Q: What does r2SCAN meta-GGA give for MgNi₆Si₆ (space group No. 191)?
A: The average Bader volume of Mg is 5.3 Å3, the average Bader volume of Ni is 11.5 Å3 and the average Bader volume of Si is 13.5 Å3.

Q: What does r2SCAN meta-GGA give for CmBS₃ (space group No. 33)?
A: The mean atomic basin volume of curium from Bader analysis is 19.1 Å3, the average Bader volume of B is 4.0 Å3 and the average Bader volume of S is 25.6 Å3.

Q: What does r2SCAN meta-GGA give for CaAu2Ga6 (space group P4/mmm)?
A: The mean net atomic charge of Ca from Bader analysis is 1.47 e, the mean net atomic charge of Au from Bader analysis is -1.04 e and the mean net atomic charge of Ga from Bader analysis is 0.10 e.

Task: estimate the r2SCAN with spin–orbit coupling result for CaYAuTe₂Se (space group No. 63).
Answer: r2SCAN+SOC band gap 0.82 eV

Q: What does r2SCAN meta-GGA give for TiV₂Au (space group No. 131)?
A: The reflectivity (450 nm) is 55 %, the reflectivity (550 nm) is 60 %, the reflectivity (633 nm) is 60 % and the reflectivity (650 nm) is 60 %.

Q: What does r2SCAN meta-GGA give for CaLa3Ir2 (space group Ibam)?
A: The hyperbolic bandwidth is 0.00 eV and the ⟨ε2^inter⟩ (800–2500 nm) is 34.

Task: estimate the r2SCAN+U result for BaTm2NiO5 (space group Pnma).
Answer: b-axis hole effective mass 0.97 m₀ and mh* along a 17 m₀

Q: What does r2SCAN meta-GGA give for MgZrCu (space group I4mm)?
A: The σ_abs/V for a small spherical nanoparticle in water at λ = 400–700 nm is 17 μm²/μm³ and the σ_abs/V for a small spherical nanoparticle in water at λ = 700–1350 nm is 7.6 μm²/μm³.

Task: estimate the r2SCAN+U result for MgCrF6 (space group P312).
Answer: electron density-of-states effective mass 10 m₀, effective density of states for electrons at T = 300 K 8.3e+20 per cm³, spacing of the two lowest conduction bands in the spin channel of the CBM 1.54 eV, hole effective mass 11 m₀, valence-band density-of-states effective mass 19 m₀ and effective density of states in the valence band at 300 K 2.1e+21 per cm³

Q: What does r2SCAN meta-GGA give for Pd₄Au₂Zn₃ (space group No. 12)?
A: The interband contribution to ε2 at 0.5 eV is 58, the interband contribution to ε2 at 0.75 eV is 29, the interband contribution to ε2 at 1 eV is 20, the interband contribution to ε2 at 1.25 eV is 15, the interband contribution to ε2 at 1.5 eV is 14 and the interband contribution to ε2 at 2 eV is 12.

Q: What does r2SCAN meta-GGA give for ScPt₁₂Sn₃ (space group No. 123)?
A: The ρ × λ (worst axis) is 45.2 ×10⁻¹⁶ Ω m².

Q: What does r2SCAN meta-GGA give for Sc₂ZrN₃ (space group No. 71)?
A: The Sc 3d PDOS at EF (states/eV/Sc atom) is 0.26, the Zr 4d PDOS at EF (states/eV/Zr atom) is 0.41 and the N 2p PDOS at EF (states/eV/N atom) is 0.067.

Q: What does r2SCAN+rVV10 give for C20H34N6NiO4 (space group P-1)?
A: The Vzz at the Ni nucleus is 9.51 ×10²¹ V/m², the η of the EFG at Ni is 0.26, the magnitude of CQ(Ni) is 37.3 MHz and the Ni NQR frequency ν_NQR (highest line) is 18.8 MHz.

Q: What does r2SCAN meta-GGA give for HfVPd₆ (space group No. 194)?
A: The magnetic moment per atom is 0.00 μB per atom.

Q: What does r2SCAN+rVV10 give for Ba3Zn2Bi4 (space group C2/m)?
A: The Ba 5d PDOS at EF (states/eV/Ba atom) is 0.11, the Zn 3d PDOS at EF (states/eV/Zn atom) is 0.005, the Bi 6s PDOS at EF (states/eV/Bi atom) is 0.007 and the Bi 6p PDOS at EF (states/eV/Bi atom) is 0.25.

Task: estimate the r2SCAN meta-GGA result for LaPdCu (space group No. 187).
Answer: per-atom electron population of the occupied Cu(3d) states 9.7 and band center ε_3d − EF of occupied Cu states -2.98 eV